Calculated properties

Formula; Symmetry; System; Method; Remark; Result
Al3Y; P63/mmc; randomly placed Al atoms on Y sites, 6.2 per 100 lattice sites, or 25% of the Y sites, atoms at rest, averaged over directions; PBEsol + Kubo-Greenwood; over 15% unsure, as the sampled cells differ; "residual resistivity ρ0 56.6 micro-ohm cm; ratio of residual resistivity ρ0 to defect content 9.1 μΩ cm per % of sites"
(CH3)2NNH2* → CH3N(CH2)NH2* + H* on Mo(110) already carrying 5.3 × 10¹⁴ Br adatoms/cm²; -; 1.12 nm² cell; RPBE//rev-vdW-DF2; the reactant is unbound in this method, so this means little; activation energy from the adsorbed reactant 0.66 eV
amorphous gallium-zinc oxide (1:5 Ga:Zn); -; "O atom (of a hydroxyl; neighbours Zn at 2.01 Å (which has 4 O), Zn at 2.01 Å (4 O), Zn at 2.04 Å (4 O); H at 0.977 Å; 0.98 Å from the defect) at interstitial H (charge +1; as a hydroxyl; nearest metals Zn at 2.4 Å, Zn at 2.5 Å, Zn at 2.6 Å, Zn at 2.6 Å and Ga at 2.8 Å)"; r2SCAN ΔSCF; "a learned potential made the glass; without the cell's charged background, about 0.2 eV higher per unit of positive charge"; EB(O 1s) − ⟨EB(O 1s, defect-free film)⟩ 1.56 eV
amorphous indium gallium zinc oxide with an atomic ratio of In:Ga:Zn = 1:4:1; -; "O atom (bonded to 2 Ga; to 3 Ga without the defect; 2.62 Å from the defect) at an O vacancy holding two H (charge +2; as one H on metal and a hydroxyl; the missing O was bonded to 2 Ga and 1 Zn; nearest metals Ga at 1.8 Å, Ga at 1.9 Å, Zn at 2.6 Å, Ga at 2.9 Å and Ga at 3.7 Å)"; DFT-r2SCAN; "not checked against measurements; a learned potential made the glass; without the cell's charged background, about 0.2 eV higher per unit of positive charge; with the core hole its sign may differ"; "O 1s BE shift (initial state only) vs. mean O BE of the defect-free film 0.11 eV; defect-induced initial-state shift in the O 1s binding energy of the same atom -0.02 eV"
an extra Ti atom in amorphous LaAlO3; -; mean over cells' lowest sites; DD-PBE0 on r2SCAN geometries; "not checked against measurements; a learned potential made the glass; charge or spin leaves the guest in some cells"; "ε(1+/2+) − Ev 4.91 eV; ε(0/1+) − Ev 5.57 eV"
dissociation of surface-bound TiO(CH3CH(CH3)O)2 into surface-bound TiO(CH3CH(CH3)O) and CH3CH(CH3)O on N/Ti-terminated TiN(100); -; -; RPBE//rev-vdW-DF2; this method puts whole depositions too far uphill; energy change of the surface reaction, each species adsorbed on its own 1.07 eV
amorphous indium-zinc oxide (2:1 In:Zn); -; "In atom (bonded to 5 O; 3.66 Å from the defect) at an O vacancy holding one H (charge +1; as H on metal; the missing O was bonded to 3 In and 1 Zn; nearest metals In at 2.3 Å, In at 2.4 Å, In at 2.4 Å, Zn at 2.7 Å and In at 2.9 Å)"; DFT-r2SCAN; "not checked against measurements; a learned potential made the glass; the structure isn't a minimum in HSE06; includes a lasting rearrangement of the glass; without the cell's charged background, about 0.2 eV higher per unit of positive charge; with the core hole its sign may differ"; "In 1s BE shift (initial state only) vs. mean In BE of the defect-free film -0.04 eV; defect-induced initial-state shift in the In 1s binding energy of the same atom -0.53 eV"
the reaction SiH3N(CH3)2* → SiH2N(CH3)2* + H* on Si-terminated MnP-type RhSi(011) (axes b < a < c) precovered with 20.2 Rh per nm²; -; 1.58 nm² cell; rev-vdW-DF2; "this method missed its lab check on clean surfaces' barriers; the path may rise further; only an estimate, as no saddle converged; a reactant or product has no intact minimum"; saddle-point energy with respect to the gaseous reactant -0.53 eV